r2SCAN predicts that monoclinic CaFN (#12) has an atomic volume of 13.6 Å³ per atom.